{"compound": "ZrW3S7Se", "space_group": "P3m1", "method": "rVV10", "volume [Å³/atom]": 19.8}